DFT results

clean (0001) face of beta-Si₃N₄, etch step *NH + HF(g) → F (on 1 Si) + *NH-H (HF splitting its H-F bond; once the site has reacted with 1 HF), computational cell spanning 1.50 nm² in the surface plane by rev-vdW-DF2//r²SCAN+rVV10 (remark: not checked against measurements; the surface is metastable, as it has a lower form) → energy change on adsorption of the intact reactant (negative if bound) -0.47 eV, E_rxn (product minus isolated reactants) -2.51 eV